{"formula": "sixfold-coordinated site on the α-AlF₃ (011̄2) surface", "case": "ligand transfer F* + SiCl(CH3)3 → Cl* + SiF(CH3)3, which hands Cl to a top Al atom (originally bonded to 6 F), cell area 1.92 nm²", "xc": "r²SCAN+rVV10", "Cl-Al separation at the saddle point (bond formed in the reaction) [angstrom]": 2.24, "Si-F separation at the saddle point (bond formed in the reaction) [angstrom]": 2.22, "silicon-chlorine distance in the transition-state geometry, for the bond that breaks [angstrom]": 2.61, "fluorine-aluminum distance in the transition-state geometry, for the bond that breaks [angstrom]": 2.91, "lower limit of the imaginary vibrational frequency at the transition state [cm-1]": 140}